Simulation summary

With r²SCAN+rVV10, we obtain for a slab model of the orthorhombic Pca21 Hf$_{0.5}$Zr$_{0.5}$O$_2$ (111) surface (free-standing, 2 cation layers) (c-axis polarization, alternating hafnium and zirconium planes, uptake of 1 OH⁻ per 45 Å² on the positive face and as many H⁺ on the negative face) (remark: not checked against measurements) an average bond length of 2-fold coordinated O at the negative polar surface of 2.00 Å, an average net Bader charge of O with 2 cation neighbors at the P− surface of -1.27 e, an average bond length of 3-fold coordinated O at the negative polar surface of 2.15 Å, an average net Bader charge of O with 3 cation neighbors at the P− surface of -1.34 e, an average bond length of 4-fold coordinated O at the negative polar surface of 2.18 Å and an average net Bader charge of O with 4 cation neighbors at the P− surface of -1.33 e.